{"compound": "Cs₂SeOF₄", "space_group": "Cmcm", "method": "HSE", "computed direct band gap [eV]": 6.77, "computed E_g^SOC [eV]": 6.69}
{"compound": "C₉H₁₄N₂O₂S₂", "space_group": "P1̄", "method": "r²SCAN+rVV10", "mean C Bader volume [Å^3]": 8.1, "mean H Bader volume [Å^3]": 6.3, "mean O Bader volume [Å^3]": 15.7, "mean N Bader volume [Å^3]": 10.6, "mean S Bader volume [Å^3]": 32.2}
{"compound": "La2Ga2Se", "space_group": "R-3m", "method": "r²SCAN+rVV10", "avg. Bader charge (La) [e]": 1.52, "avg. Bader charge (Ga) [e]": -0.81, "avg. Bader charge (Se) [e]": -1.41}
{"compound": "W3Rh5", "space_group": "Amm2", "method": "r²SCAN", "electronic density of states at the Fermi level N(E_F) [per eV per atom]": 0.80}
{"compound": "Ca2LaIn9", "space_group": "P4/mmm", "method": "r²SCAN", "electric field gradient V_zz at Ca [×10²¹ V/m²]": -0.03, "electric field gradient V_zz at La [×10²¹ V/m²]": 1.03, "EFG asymmetry (La)": 0.00, "absolute value of eQV_zz/h at the lanthanum nucleus [MHz]": 5.15, "highest La NQR frequency [MHz]": 1.10}
{"compound": "CeMoO₄Cl", "space_group": "Pc", "method": "r²SCAN+U", "heat of formation [eV atom⁻¹]": -2.7}
{"compound": "Co₄ZnGe₆", "space_group": "I4̄2m", "method": "r²SCAN", "absorptive part of the interband relative permittivity at 0.5 eV": 36, "absorptive part of the interband relative permittivity at 0.75 eV": 26, "absorptive part of the interband relative permittivity at 1 eV": 16, "absorptive part of the interband relative permittivity at 1.25 eV": 17, "absorptive part of the interband relative permittivity at 1.5 eV": 18, "absorptive part of the interband relative permittivity at 2 eV": 15}
{"compound": "Sr2ScUO6", "space_group": "P21/c", "method": "HSE", "largest sphere-integrated U moment magnitude [μ_B]": 0.88}
{"compound": "SrCaPtZn", "space_group": "Amm2", "method": "r²SCAN", "unscreened intraband plasma energy [eV]": 3.87, "lowest of the three principal unscreened plasma energies [eV]": 3.06, "lowest bulk plasmon energy [eV]": 6.67, "Q_LSP (−ε′/ε″) at 633 nm": 0.21, "total solar absorptance of an opaque surface [%]": 43, "fraction of daylight transmitted by a 10-nm-thick film [%]": 39}
{"compound": "PdV₂O₆", "space_group": "C2/c", "method": "HSE", "computed band gap E_g [eV]": 2.0}
{"compound": "Tl3Cd2VF9", "space_group": "P-3m1", "method": "r²SCAN+U", "nearest-neighbour bond length d(V–F) [Å]": 2.08, "nearest-neighbour bond length d(Cd–F) [Å]": 2.21, "nearest-neighbour bond length d(Tl–F) [Å]": 3.05}
{"compound": "NpSn₂F₈", "space_group": "C2/m", "method": "r²SCAN+rVV10", "effective density of states in the valence band at 300 K [cm⁻³]": 2.2e+20, "spacing between the uppermost valence band and the next one of like spin [eV]": 0.11, "ΔE to VB top of opposite spin [eV]": 0.78}
{"compound": "LaCrMoO₆", "space_group": "P3̄1c", "method": "r²SCAN+U", "electric field gradient V_zz at La [×10²¹ V/m²]": -5.66, "EFG asymmetry (La)": 0.00, "absolute value of eQV_zz/h at the lanthanum nucleus [MHz]": 28.2, "highest La NQR frequency [MHz]": 6.04, "electric field gradient V_zz at Cr [×10²¹ V/m²]": -0.028, "EFG asymmetry (Cr)": 0.00}
{"compound": "Ba₂Ni₇F₁₈", "space_group": "P1̄", "method": "r²SCAN+U shifted to the HSE06 gap", "refractive index in the long-wavelength limit": 1.56, "electronic dielectric constant": 2.44, "refractive index at 589 nm": 1.57, "Δn(λ → ∞)": 0.013, "589 nm birefringence": 0.014, "constringence": 74}
{"compound": "Mg₂ZnAs₂", "space_group": "Ibam", "method": "r²SCAN", "ratio of bulk to shear moduli (K/G)": 1.98, "longitudinal speed of sound [km s⁻¹]": 4.93, "shear wave velocity [km s⁻¹]": 2.71, "average elastic wave velocity v_m [km s⁻¹]": 3.02, "Debye temperature θ_D [K]": 333, "minimum phonon thermal conductivity [W/m·K]": 0.79}
{"compound": "CdSbAt", "space_group": "P2₁/m", "method": "r²SCAN shifted to the HSE06 gap+SOC", "refractive index in the long-wavelength limit": 3.06, "electronic dielectric constant": 9.39, "refractive index at 589 nm": 3.33, "Δn(λ → ∞)": 0.230, "589 nm birefringence": 0.162, "E_onset (direct absorption, α = 1/μm) [eV]": 0.54}
{"compound": "Sc₄Au₃Zn", "space_group": "R3̄m", "method": "r²SCAN", "Sc 3d partial density of states at the Fermi level per eV per Sc atom": 0.85, "Au 5d partial density of states at the Fermi level per eV per Au atom": 0.085, "Zn 3d partial density of states at the Fermi level per eV per Zn atom": 0.013}
{"compound": "ZrTa₂", "space_group": "P6₃/mmc", "method": "r²SCAN", "absorptive part of the interband relative permittivity at 3 eV": 21, "absorptive part of the interband relative permittivity at 5 eV": 9.5}
{"compound": "La₃Ni₂Ga", "space_group": "P2₁/c", "method": "r²SCAN", "volume per atom [Å^3/atom]": 25}
{"compound": "Bi₂MgTiO₆", "space_group": "P1", "method": "r²SCAN", "nearest-neighbour bond length d(Ti–O) [Å]": 1.78, "nearest-neighbour bond length d(Mg–O) [Å]": 1.95, "nearest-neighbour bond length d(Bi–O) [Å]": 2.17}
{"compound": "ordered Cs₀.₅Rb₁.₅Te", "space_group": "P4̄m2", "method": "r²SCAN+rVV10", "density of states effective mass for electrons [m0]": 0.32, "300 K effective density of conduction-band states N_C [cm⁻³]": 4.5e+18, "CB1–CB2 separation [eV]": 0.69, "effective mass of a hole (m*_h) [m0]": 4.0, "valence band DOS mass [m0]": 3.8, "effective density of states in the valence band at 300 K [cm⁻³]": 1.9e+20}
{"compound": "Ag₂AuSb", "space_group": "P4/mmm", "system": "Sb-121 Moessbauer spectrometry", "method": "r²SCAN", "Sb isomer shift δ (vs. InSb) [mm/s]": -1.98, "nuclear quadrupole coupling constant of antimony [mm/s]": 3.04, "electric field gradient V_zz at Sb [×10²¹ V/m²]": -6.93, "EFG asymmetry (Sb)": 0.00}
{"compound": "BaMgCu", "space_group": "I4/mmm", "method": "r²SCAN", "absorptive part of the interband relative permittivity at 0.5 eV": 76, "absorptive part of the interband relative permittivity at 0.75 eV": 35, "absorptive part of the interband relative permittivity at 1 eV": 27, "absorptive part of the interband relative permittivity at 1.25 eV": 24, "absorptive part of the interband relative permittivity at 1.5 eV": 16, "absorptive part of the interband relative permittivity at 2 eV": 7.1}
{"compound": "ScTi₃Co₂", "space_group": "Pmc2₁", "method": "r²SCAN", "nearest-neighbour bond length d(Ti–Co) [Å]": 2.40, "nearest-neighbour bond length d(Sc–Co) [Å]": 2.64}